We ran PBEsol on orthorhombic Li2MgCl4 (space group #65) and found that its atomic volume is 19.0 Å³/atom. When Cd5Hg2STe6 (space group Cm) (+2.4% biaxial strain in the (001) plane, other dimensions held) is calculated with PBEsol (remark: doubtful: two programs disagree under PBEsol), the energy difference ΔE with respect to the unstrained lattice is 10.25 meV/atom. When 4BS (Pb5SO8) (+1% biaxial strain in the (001) plane) is calculated with GW (G₀W₀@PBE), the computed E_g is 3.14 eV. We ran rev-vdW-DF2 on trigonal Pt2ZnGe2 (space group #164) (at 2 GPa) and found that its density of states N(E) averaged over approximately E_F ± 0.2 eV is 0.419 states/eV per atom. We ran PET-OMat-S (machine-learned potential) on orthorhombic Ba2IrPdIn4 (space group #38) (remark: without LO-TO splitting) and found that its top zone-centre optical mode is 139 cm⁻¹. When tetragonal Co2PtTiSi2 (space group #115) is calculated with r²SCAN, the atomic volume is 14.3 Å³/atom. We ran AM05 on tetragonal NpRh2Ge2 (space group #139) (+1% biaxial strain in the (110) plane) and found that its computed E_g is 0.00 eV. When tetragonal In4GaN5 (space group #82) (+1.2% biaxial strain in the (001) plane) is calculated with SOGGA11, the atomic volume is 14.9 Å³/atom.